Sr2GaGeN (P21/m) | DFT-r2SCAN | incompressibility 53 GPa
CoCu7Pd (Imm2) | EAM (force field) | incompressibility 126 GPa
MgHfBi (I4/mmm) | DFT-PBEsol | incompressibility 67 GPa
Au2HgSiSTeSe2 (Cm) | DFT-PBEsol | incompressibility 37 GPa
Mo3WS6 (Pm) | SevenNet-l3i5 (machine-learned potential) | incompressibility 94 GPa
Ba2SnGeO6 (P21) | SevenNet-0+D3(BJ) (machine-learned potential) | incompressibility 53 GPa
Sn3Se2S4 (Cm) | MACE-MPA-0+D3(BJ) (machine-learned potential) | incompressibility 37 GPa
Hf2ZrTi5N8 (R3m) | PET-OMAD-S (machine-learned potential) | incompressibility 254 GPa
SrCa2Cu3O6 (C2/m) | DFT-r2SCAN | incompressibility 131 GPa
Eu2GeAs2 (Cmc21) | MACE-MPA-0 (machine-learned potential) | incompressibility 46 GPa
Sn3Si4C3 (Cm) | PET-MAD-S 1.6 (machine-learned potential) | incompressibility 112 GPa
IrCuS3 (C2/m) | SevenNet-l3i5 (machine-learned potential) | incompressibility 121 GPa
Zn3Se2Te (F222) | Stillinger-Weber (force field) | incompressibility 74 GPa
Ti4Nb3WCu4 (I4mm) | DFT-r2SCAN | incompressibility 158 GPa
MgAg3In3 (R-3) | DFT-PBEsol | incompressibility 65 GPa
La2CoPtO6 (P21/c) | PET-OMat-S (machine-learned potential) | incompressibility 151 GPa